formula, system, method, remark, result
a-SiO2 (1.4 free OH nm⁻²), "etch step (*O)3Si(OH) + HF(g) + H2O(g) → (*O)3SiF + H2O(g) + H2O(g) (HF replacing OH, with H2O as the proton's relay), reaction site: Si, initial bonds to O: 1.62, 1.64, 1.64 and 1.66 Å, bond broken: 1.62 Å, cell area: 1.45 nm²", r²SCAN+rVV10, "not checked against measurements; a lower adsorbed state, with the proton already passed, may exist; one patch of a glass that a learned potential made; one site of one small amorphous model; the surface is metastable, as it has a lower form", energy change on co-adsorbing the two unreacted molecules (negative means bound) -1.23 eV
amorphous Si3N4 surface with 4.3 F/nm² and 4.3 NH/nm², "etch step (*N)2SiF2 + HF(g) + HF(g) → (*N)SiF3 + *NH + HF(g) (HF breaking the Si-N back bond, with a second HF as the proton's relay; once the site has reacted with 1 HF), reacting Si: initial d(Si-F) = 1.58, 1.58 Å, d(Si-N) = 1.72, 1.74 Å, 1.72 Å bond broken, 1.16 nm² supercell", r²SCAN+rVV10, "not checked against measurements; one patch of a glass that a learned potential made; one site of one small amorphous model; the surface is metastable, as it has a lower form", energy change on co-adsorbing the two unreacted molecules (negative means bound) -1.03 eV; reaction energy from separated reactants to separated products at the most favorable site found -1.49 eV
Si(111) with one H on each top Si atom, "etch step (*Si)3SiH + H2O(g) + H2O(g) → (*Si)2SiH(OH) + *SiH + H2O(g) (H2O breaking the Si-Si back bond, with a second H2O as the proton's relay), A = 1.15 nm² per surface cell", RPBE//r²SCAN+rVV10, not checked against measurements, "total co-adsorption energy of the two molecules in the initial state, negative for binding 0.02 eV; energy change of reaction, separated reactants to products after desorption 0.66 eV; reaction energy to the adsorbed products, referenced to the separated reactants, excluding desorption 0.52 eV; reaction energy of the product desorption step 0.13 eV"